When substitutional bromine on the sulfur site (Br_{S}) (site 4 of 4) in ordered Hg0.25Zn0.75S in P3m1 (doped with 6.25% bromine, biaxially strained by +0.75% in the ordered crystal's own (0001) plane) is calculated with DFT-PBE, the lattice constant a is 3.958 Å, the lattice parameter c is 13.29 Å, the ⟨d⟩ from the doped site to its 4 NNs is 2.857 Å and the change in average atomic volume is 2.621 %.